First-principles data

rutile stannic oxide [P4₂/mnm], (Ta(Sn) + Va(Sn)) complex, charge -2, spin 1/2, about C1 symmetry, nucleus: Sn with 6 O at 2.05 to 2.08 Å, 3.98 Å from the atom with the most spin by r2SCAN on HSE06 geometries (remark: the isotropic part lacks core polarization) -> isotropic component of the tin-119 hyperfine tensor 33.1 MHz, axial component b of the tin-119 hyperfine tensor (A∥ = A_iso + 2b) -0.33 MHz